[LAK on r2SCAN geometries] In-Ga-Zn oxide (amorphous, 5:1:6 metal atomic ratio), O atom (bonded to 4 In; 3.31 Å from the defect) at an O vacancy holding two H (charge 0; as two H on metals; the missing O was bonded to 1 In and 3 Zn; nearest metals Zn at 1.9 Å, Zn at 1.9 Å, In at 2.1 Å, Zn at 2.2 Å and In at 3.6 Å) (remark: such values missed their lab check; a learned potential made the glass): C_Q(¹⁷O) = 2.08 MHz
[transition-state theory on r2SCAN+rVV10] otherwise hydrogen-covered (000-1) face of 4H-SiC with bilayer steps, reaction SiH2(g) + CH3* → CH2(SiH3)* (insertion in a surface bond) at a surface Si atom at a step's edge, neighbouring Si site occupied by H, cell area 2.62 nm² (remark: not checked against measurements): log10(k/s⁻¹) from the adsorbed state at 1100 °C = 9.3, log10(k/s⁻¹) from the adsorbed state at 1350 °C = 9.8